Simulation summary

[PET-OMAD-S (machine-learned potential)] TaNb4Ga3 in I4/mcm: shear modulus (Hill average) = 87.33 GPa, Young's modulus (Hill average) = 222.4 GPa, elastic constant C11 = 311.4 GPa, elastic constant C12 = 104.0 GPa, elastic constant C13 = 87.38 GPa, elastic constant C33 = 292.1 GPa
[rigid-ion Morse (force field)] CaZrO3 in Cmcm: shear modulus (Hill average) = 70.64 GPa, Young's modulus (Hill average) = 184.3 GPa, Poisson's ratio (Hill average) = 0.305, longitudinal speed of sound in a polycrystal = 7.326 km/s, transverse speed of sound in a polycrystal = 3.882 km/s, elastic Debye temperature = 553.6 K [expt.: CaZrO3 (Pnma): Young's modulus 180 GPa (ceramic)]